According to GGA-PBEsol, trigonal BaGa2Au3 (P-3m1, #164) (remark: doubtful: the cell and its end members may not have kept one structure) has a ΔE_mix vs. P6/mmm BaGa5 and P6/mmm BaAu5 of -196.4 meV atom⁻¹.